Calculated properties

ωB97X-D3(BJ) predicts that gaseous SbCl3(thf)⁺ (doublet, cation of: trichloro(tetrahydrofuran)antimony) has a widest Cl–Sb–O angle of 157 °.